With r2SCAN+rVV10, we obtain for a surface O atom (bonded to Hf, and to Hf of the adsorbate; 0.1 Å above the adsorbate-free surface's top heavy atom) beside the adsorbed product of the step O-H* + O-Hf(MeCp)2(OMe)* → (O)2Hf(MeCp)2* + MeOH (earlier: Hf(MeCp)2Me(OMe) binds at O-H and loses Me as CH4) on HfO2(-111) (monoclinic, hydroxylated, 2.3 terminal OH nm⁻² + 2.3 bridging OH nm⁻²) (at a coverage of 0.76/nm²) (remark: the product may have lower forms) a bond length d(O-Hf) of 2.01 Å and a distance from surface O to the bonded Hf atom of the adsorbate of 1.93 Å.